Formula, System, Theory, Remark, Result
ZB GaN containing 16.7% strontium and 16.7% tin (cation basis), "unstressed, disorder represented by a single Ga32Sr8Sn8N48 quasirandom cell", HSE06 on r2SCAN+rVV10 geometries, this method missed its lab check, calculated energy gap (counting any defect levels) 1.37 eV
polar orthorhombic (Pca21) HfO2 with Gd on 12.5% of the cation sites and compensating vacancies on 3.12% of the O sites, "εxx = εyy = 0% referred to the polar phase's (001) plane, this phase's own lowest-energy orientation, one SQS realization, Hf28Gd4O62", HSE06 on r2SCAN+rVV10 geometries, not checked against measurements; 4f levels left out, calculated energy gap (counting any defect levels) 5.39 eV
KNbO3 in its perovskite form, "pseudomorphic (111) layer, biaxial strain ε∥ = 0%, sp. gr. Cm", DD-PBE0 on r2SCAN+rVV10 geometries, not checked against measurements; functionals give different space groups, calculated energy gap 3.70 eV
Tm-substituted m-phase Hf0.5Zr0.5O2 (P21/c) with a Tm cation fraction of 12.5% and a compensating O-vacancy fraction of 3.12%, "unstressed, disorder represented by a single Hf14Zr14Tm4O62 quasirandom cell", HSE06 on r2SCAN+rVV10 geometries, not checked against measurements; 4f levels left out, calculated energy gap (counting any defect levels) 5.13 eV
α-PbO2 phase of TiO2 with 1 cerium in place of titanium per 16 formula units, "C2 crystal, free of mechanical stress", HSE06 on r2SCAN+rVV10 geometries, not checked against measurements; the α-PbO2-type cell's phonons weren't tested, calculated energy gap 3.95 eV
polar orthorhombic (Pca21) Hf0.25Zr0.75O2 with Gd on 6.25% of the cation sites and compensating vacancies on 1.56% of the O sites, "unstressed, disorder represented by a single Zr23Hf7Gd2O63 quasirandom cell", LDA, not checked against measurements; 4f levels left out, calculated energy gap (counting any defect levels) 3.35 eV
"HfO2:Sn (Pca2₁, Sn on 6.25% of cation sites)", "εxx = εyy = 0% referred to the polar phase's (111) plane, this phase's own lowest-energy orientation, one SQS realization, Hf30Sn2O64", r2SCAN+rVV10, not checked against measurements, calculated energy gap (counting any defect levels) 4.47 eV
layered hexagonal (held flat) AlN with Fe on 8.33% of the cation sites, "stress-free, one quasi-random Al44Fe4N48 cell", r²SCAN, the same calculation in HSE06 missed its lab check, calculated energy gap (counting any defect levels) 0.72 eV
wurtzite ZnO with S on 2.08% of the anion sites, "stress-free, Zn48O47S cell, lowest unconstrained path found for polarization reversal in 48 formula units", HSE06 on r2SCAN+rVV10 geometries, -, calculated energy gap (at the transition state) 2.51 eV
perovskite SrZrO3 with 1 Ga for Zr and 1 Ta for Zr in 8 formula units, "lowest arrangement found, stress-free, space group P-1", HSE06 on r2SCAN+rVV10 geometries, not checked against measurements, calculated energy gap 4.87 eV
polar orthorhombic (Pca21) HfO2 with Tm on 12.5% of the cation sites and compensating vacancies on 3.12% of the O sites, "unstressed, disorder represented by a single Hf28Tm4O62 quasirandom cell", HSE06 on r2SCAN+rVV10 geometries, not checked against measurements; 4f levels left out, calculated energy gap (counting any defect levels) 5.43 eV
Sc-doped orthorhombic Pbcn HfO2 with 6.25% of cation sites doped and charge-compensating O vacancies on 1.56% of O sites, "εxx = εyy = +3% referred to the polar phase's (111) plane, this phase's own lowest-energy orientation, one SQS realization, Hf30Sc2O63", r²SCAN, not checked against measurements, calculated energy gap (counting any defect levels) 4.28 eV
wurtzite AlN with 8.33% of the anions replaced by As, "unstressed, Al48N44As4 simulation cell, collective (uniform) polarization switching through a layered hexagonal intermediate structure", HSE06 on r2SCAN+rVV10 geometries, -, calculated energy gap (at the transition state) 2.79 eV
antipolar o-Hf0.5Zr0.5O2 (Pbca) with 3.12% of cation sites occupied by Ga and 3.12% by P, "unstressed, disorder represented by a single Hf15Zr15GaPO64 quasirandom cell", HSE06 on r2SCAN+rVV10 geometries, not checked against measurements, calculated energy gap (counting any defect levels) 5.43 eV
"TiO2:Lu,F (α-PbO2 structure, 1 Lu_Ti and 1 F_O per cell of 16 f.u.)", "stress-free P1 structure, lowest-energy arrangement identified", HSE06 on r2SCAN+rVV10 geometries, not checked against measurements; the α-PbO2-type cell's phonons weren't tested; 4f levels left out, calculated energy gap 4.33 eV
zinc blende AlN with C on 4.17% of the anion sites and O on 4.17% of the anion sites, "supercell of Al48C2N44O2, σij = 0 for all components", HSE06 on r2SCAN+rVV10 geometries, this method missed its lab check, calculated energy gap (counting any defect levels) 3.58 eV
Y-doped orthorhombic Pbcn HfO2 with 6.25% of cation sites doped and charge-compensating O vacancies on 1.56% of O sites, "εxx = εyy = +3% referred to the polar phase's (111) plane, this phase's own lowest-energy orientation, one SQS realization, Hf30Y2O63", r2SCAN+rVV10, not checked against measurements, calculated energy gap (counting any defect levels) 4.00 eV
polar orthorhombic (Pca21) HfO2 with Eu on 12.5% of the cation sites and compensating vacancies on 3.12% of the O sites, "zero stress, single Hf28Eu4O62 SQS cell, homogeneous polarization switching with polar and spacer layers interchanged", HSE06 on r2SCAN+rVV10 geometries, 4f levels left out, calculated energy gap (at the transition state) 5.41 eV
"Se-for-anion substituted Pca21 ZrO2, 3.12% of the anion sites", "supercell of Zr32O62Se2, σij = 0 for all components", LDA, not checked against measurements, calculated energy gap (counting any defect levels) 1.87 eV
Y/P co-doped tetragonal HfO2 (P42/nmc) with 3.12% Y and 3.12% P on the cation sites, "unstressed, disorder represented by a single Hf30YPO64 quasirandom cell", LDA, not checked against measurements, calculated energy gap (counting any defect levels) 4.43 eV
wurtzite ZnO with Y on 4.17% of the cation sites and compensating vacancies on 2.08% of the cation sites, "stress-free, one quasi-random Zn45Y2O48 cell", HSE06 on r2SCAN+rVV10 geometries, this method missed its lab check, calculated energy gap (counting any defect levels) 2.63 eV
rock salt ZnO with Na on 4.17% of the cation sites and Al on 4.17% of the cation sites, "stress-free, one quasi-random Zn44Na2Al2O48 cell", LDA, the same calculation in HSE06 missed its lab check, calculated energy gap (counting any defect levels) 1.17 eV
polar orthorhombic (Pca21) HfO2 with Ho on 6.25% of the cation sites and compensating vacancies on 1.56% of the O sites, "stress-free, one quasi-random Hf30Ho2O63 cell", r²SCAN, not checked against measurements; 4f levels left out, calculated energy gap (counting any defect levels) 3.89 eV
a bilayer of MoSiGeN4 (N-Si-N-Mo-N-Ge-N from the bottom) in AbBcBbA CaAbAaC stacking, "sites lettered from the bottom, anions in capitals", HSE06 on r2SCAN+rVV10 geometries, not checked against measurements, calculated energy gap 1.21 eV